Simulation summary

We ran DFT (PBEsol) on InGaAlP₃ [P3m1] (remark: doubtful) and found that its average high-frequency dielectric constant is 10.10 and its polarization-averaged long-wavelength refractive index is 3.178.
When AlTaC₂ [P6₃mc] is calculated with DFT (PBEsol) (remark: doubtful), the average high-frequency dielectric constant is 13.52.